First-principles data

monoclinic AuGaSTe [Cc, #9] was studied in r²SCAN, where its hole eff. mass (directional harmonic avg.) equals 0.550 mₑ, its Voigt–Reuss–Hill shear modulus equals 14.53 GPa, its isotropic Young's modulus in the Voigt–Reuss–Hill (VRH) scheme equals 36.94 GPa, its Hill-averaged Poisson ratio equals 0.271 and its longitudinal wave speed cL in a polycrystal equals 2.620 km/s.
Al3P2As [C2/m] (Immm order) was studied in BEEF-vdW, where its electronic density of states near the Fermi level (within about 0.4 eV) equals 0.316 states/eV per atom.
Within LAK, hexagonal FePtAl [P63/mmc, #194] is found to have an electronic density of states near the Fermi level (within about 0.2 eV) of 0.492 states/eV per atom, a spin polarisation of the electronic states near the Fermi level of -45.29 % and a largest local magnetic moment (spin contribution) of 3.245 μ_B.
Within EAM (force field), Fe2PtNi9 [P4/mmm] (remark: without LO-TO splitting) is found to have a maximum zone-center phonon frequency (no LO-TO splitting) of 309 cm^-1.